Computed values

Within PBEsol on HSE06 geometries, the Zn_Si–Niᵢ complex in diamond cubic Si (charge -1, spin 1/2, about Cs symmetry, nucleus: Si with 4 Si at 2.33 to 2.45 Å and 1 Ni at 2.34 Å, 2.34 Å from the atom with the most spin, mean of 2 alike) is found to have a spin-up minus spin-down electron count in the atom's Voronoi cell of 0.010 electrons.